Computed values

Q: What does DFT (r2SCAN) give for ordered Rh2As0.8P0.2 (R-3m)?
A: The L* is 76, the a* (CIELAB colour) is -7, the b* value is 7 and the C* value in CIELAB color space is 10.